Relaxed structures from a DFT study of these cases:
- an O vacancy with added NH near the interface of amorphous Al2O3 on amorphous InGaZnO4
- an O vacancy near the interface of amorphous Al2O3 on amorphous InGaZnO4

They can include metastable forms and reference structures, such as a clean host or a free molecule. Learned potentials proposed many of the starting structures, and made any amorphous part.

A periodic cell (Al52Ga20HIn20NO157Zn20, charge +5, net moment 1 μB), relaxed in HSE06:
271
Lattice="11 0 0 0 11 0 0 0 25.6374" pbc="T T T"
Ga 8.561 3.596 0.043
O 7.584 9.451 0.037
O 9.819 5.41 0.217
O 10.716 9.595 0.311
In 2.944 3.924 0.58
O 1.506 7.455 0.551
Zn 3.385 0.514 0.712
Zn 6.332 10.634 0.711
O 6.54 7.22 0.852
In 3.726 7.507 0.997
Ga 5.998 5.295 1.136
O 5.754 3.102 1.153
O 4.158 5.461 1.26
O 3.195 9.625 1.383
O 10.822 0.965 1.459
In 0.325 6.094 1.461
Zn 1.349 9.222 1.474
In 8.25 8.316 1.625
O 2.915 2.163 1.685
Zn 10.828 2.914 1.758
O 8.944 3.593 1.902
O 5.26 0.176 2.163
O 1.083 4.307 2.182
Ga 5.751 1.923 2.5
O 9.561 6.995 2.618
O 8.613 9.996 2.734
Ga 10.19 10.948 2.873
O 6.539 5.455 2.959
O 4.35 7.645 2.992
Zn 8.525 5.237 3.068
O 0.369 9.467 3.204
O 7.263 1.586 3.429
O 1.116 6.641 3.446
In 4.138 9.781 3.422
Ga 2.803 1.948 3.512
Zn 8.816 2.575 3.706
O 4.614 2.509 3.889
Ga 10.701 7.805 3.923
O 2.727 0.216 3.994
Zn 5.097 4.524 3.982
Ga 1.478 4.768 3.969
Zn 2.976 7.011 4.246
O 10.021 1.096 4.311
O 5.965 9.298 4.308
In 6.039 7.249 4.397
In 7.404 10.729 4.357
O 1.595 2.934 4.459
O 9.412 4.226 4.537
O 3.295 5.089 4.489
Zn 1.467 10.041 4.926
O 2.907 8.732 5.057
O 7.868 6.816 5.206
O 6.25 3.996 5.486
Ga 5.531 2.306 5.613
Zn 10.991 3.193 5.744
O 10.649 8.052 5.673
O 0.95 5.032 5.817
O 8.709 9.98 5.753
O 6.514 0.844 5.945
In 8.225 4.915 6.085
O 4.946 6.789 6.143
In 2.748 4.045 6.428
In 9.787 0.536 6.505
O 3.971 2.269 6.61
O 0.843 10.724 6.677
Zn 0.309 6.567 6.794
In 8.692 8.155 6.752
O 9.567 2.583 6.928
In 3.807 8.318 6.94
Zn 2.536 0.945 7.186
O 1.348 2.646 7.246
O 4.094 10.39 7.318
O 9.463 6.228 7.443
Zn 5.589 5.484 7.51
O 1.732 7.727 7.614
In 6.357 10.788 7.715
O 7.329 4.482 7.887
O 6.991 8.775 7.871
Ga 0.802 9.327 7.928
O 3.98 4.471 8.013
O 8.399 0.44 8.185
In 8.014 2.557 8.504
O 10.084 9.01 8.541
O 6.011 1.881 8.632
Ga 4.357 2.705 8.579
In 0.206 3.032 8.929
Zn 8.541 5.506 9.089
O 4.121 8.324 9.072
O 3.236 1.212 9.157
Ga 3.828 10.236 9.204
O 5.843 6.159 9.368
O 1.92 9.785 9.369
O 10.938 1.063 9.509
O 9.386 3.764 9.623
Zn 2.252 7.621 9.61
In 6.229 8.182 9.72
O 5.628 10.406 9.81
In 9.292 10.992 10.031
O 1.669 3.935 10.073
Ga 9.938 7.946 10.099
Zn 1.582 0.456 10.24
O 8.299 7.081 10.232
O 0.449 6.979 10.323
O 4.48 3.454 10.416
Ga 4.665 5.309 10.442
Zn 6.064 1.254 10.567
O 8.002 1.538 10.61
O 3.114 6.37 10.87
Ga 2.844 2.946 11.12
O 9.736 9.41 11.267
In 1.095 5.418 11.531
O 2.112 1.436 11.761
In 9.059 2.879 11.775
O 3.339 9.396 11.873
Zn 7.539 6.344 11.994
Ga 4.162 7.557 12.037
O 5.847 8.496 11.979
O 10.814 3.84 12.143
O 5.353 5.957 12.099
O 5.194 1.256 12.256
O 8.015 4.573 12.403
Zn 4.952 10.365 12.448
O 2.887 4.222 12.573
O 10.113 1.21 12.804
Ga 0.916 1.338 13.147
Ga 9.78 8.95 13.068
O 8.267 7.802 13.204
O 0.537 8.308 13.383
Ga 2.25 9.189 13.369
Zn 4.409 5.001 13.556
O 0.721 5.623 13.629
O 3.225 7.406 13.574
Ga 5.92 2.062 13.701
O 7.781 2.259 13.783
Ga 6.668 8.49 13.792
Al 10.946 4.088 13.888
O 1.474 10.815 13.971
O 5.839 3.848 14.076
Al 7.692 4.138 14.085
O 6.226 10.242 14.08
O 1.063 2.777 14.263
O 9.463 9.968 14.539
Al 0.694 7.017 14.619
In 9.246 1.069 14.778
O 9.435 4.028 14.819
O 7.405 5.653 15.06
O 3.084 9.312 15.132
O 5.733 7.696 15.269
O 5.303 1.504 15.391
O 4.136 5.784 15.398
Al 3.629 7.598 15.375
O 10.205 7.267 15.508
Al 1.915 10.505 15.71
Al 6.158 10.986 15.684
O 3.056 3.491 15.842
O 1.965 6.832 15.786
Al 5.819 5.802 15.926
Al 8.666 6.521 15.998
Al 9.832 8.995 15.974
Al 1.354 2.627 16.056
Al 2.512 5.144 16.144
O 7.806 0.347 16.233
O 2.162 1.1 16.306
O 10.492 1.996 16.279
Al 4.591 2.84 16.405
O 0.675 4.356 16.378
O 8.221 8.271 16.369
O 0.415 9.72 16.398
Al 9.75 3.632 16.641
O 5.72 4.186 16.835
O 5.529 9.823 16.831
Al 6.543 8.305 16.947
O 8.05 2.88 17.181
O 8.898 5.225 17.202
O 3.935 7.737 17.329
O 6.633 6.484 17.429
Al 7.279 4.393 17.638
O 2.685 10.251 17.67
Al 7.907 1.235 17.755
Al 4.15 9.397 17.827
O 4.234 1.985 17.901
O 2.551 5.279 17.927
Al 2.575 1.141 18.126
O 1.486 2.656 18.123
Al 0.939 9.648 18.105
Al 0.978 4.434 18.264
Al 2.718 6.948 18.381
O 10.23 3.568 18.525
O 1.38 8.031 18.602
O 6.481 0.661 18.662
O 9.347 0.926 18.738
O 6.783 8.605 18.726
O 10.211 9.144 18.659
Al 10.903 1.916 18.799
O 0.052 5.828 18.809
O 0.874 0.293 18.864
Al 7.239 6.898 19.152
Al 9.436 5.142 19.256
Al 10.726 7.492 19.325
Al 5.054 1.591 19.417
O 7.502 4.777 19.356
O 8.952 6.917 19.464
O 4.565 9.453 19.613
Al 9.512 10.417 19.638
Al 6.402 10.086 19.73
O 3.306 0.956 19.904
O 3.423 6.855 20.01
O 5.94 6.474 20.298
O 5.885 2.904 20.399
O 0.502 2.025 20.538
O 8.004 10.316 20.474
Al 4.878 7.878 20.634
Al 1.067 0.289 20.711
O 1.665 4.605 20.697
Al 6.141 4.732 20.74
O 5.554 0.421 20.898
O 2.131 9.8 20.908
O 9.794 4.843 21.048
O 0.352 7.321 21.019
O 10.509 10.487 21.038
Al 3.782 10.566 20.961
Al 3.029 5.612 21.172
O 6.231 8.849 21.444
Al 1.304 3.106 21.61
Al 6.524 1.766 21.665
O 4.436 4.71 21.732
Al 0.341 5.628 21.767
Al 1.74 8.259 21.799
O 3.774 8.243 22.041
Al 7.658 9.628 22.035
O 8.253 2.17 22.144
Al 8.787 3.9 22.127
O 7.211 4.765 22.168
O 1.067 0.506 22.536
O 2.744 2.544 22.542
O 2.091 6.391 22.51
O 0.384 3.988 22.793
Al 10.689 10.33 22.786
O 3.829 10.982 22.812
Al 4.243 3.399 22.909
O 9.131 9.192 22.86
O 7.069 0.053 23.068
O 5.657 2.338 23.094
O 0.622 8.809 23.223
Al 2.461 0.969 23.373
Al 4.598 7.79 23.498
Al 8.351 1.196 23.682
O 10.925 6.341 23.654
Al 9.974 7.856 23.669
Al 5.352 10.818 23.682
O 8.999 4.345 23.831
Al 7.383 5.59 23.758
O 5.99 6.755 23.772
O 9.945 0.514 24.058
Al 1.737 6.615 24.332
O 8.382 7.071 24.253
O 5.455 9.143 24.282
Al 10.815 4.524 24.378
O 3.385 7.26 24.609
O 4.251 3.522 24.661
Al 6.848 7.998 24.849
O 1.841 0.94 25.024
O 7.625 2.061 25.036
Al 5.786 2.554 25.036
O 1.474 5.007 25.148
O 5.147 0.781 25.174
Al 0.078 1.194 25.31
O 10.575 2.926 25.347
O 6.994 4.69 25.305
H 9.304 6.099 25.379
N 10.131 8.582 25.579
